First-principles data

## Mo(CH$_2$CHCHCH$_2$)(CH$_2$CHCCH$_2$)* fragmentation step giving Mo(CH$_2$CHCHCH$_2$)* + CH$_2$CHCCH$_2$* on an Mo(110) slab
r2SCAN+rVV10//rev-vdW-DF2 results
remark: the same calculation in rev-vdW-DF2 missed its lab check; the barrier may be far too high, as the path may not begin at the reactant's lowest pose
activation barrier from the adsorbed reactant: 1.32 eV

## gaseous NbF5⁻, doublet, anion of: niobium pentafluoride
ωB97X-D3(BJ) results
shortest Nb-F distance (center to ligand): 1.892 Å
longest Nb-F distance (center to ligand): 1.984 Å
smallest F-Nb-F angle: 89 degrees
largest F-Nb-F angle: 178 degrees